crystal; symmetry; system; functional; volume [Å³/atom]
Cd4Hg2SSe5; P3m1; +0.8% biaxial strain in the (11-20) plane; PBE+D3(BJ); 29